When tetragonal NbRh2Zn (space group I4/mmm) (shear strain of +3.6% between the [001] and [110] directions) is calculated with DFT (PBEsol), the reflectance at 589 nm is 56.86 %, the refractive index at 589 nm is 4.792, the extinction coefficient at 589 nm is 3.300, the refractive index at 193 nm is 1.012 and the extinction coefficient at 193 nm is 2.383. When LaOH (space group R-3m) is calculated with r2SCAN meta-GGA, the bulk modulus is 90 GPa.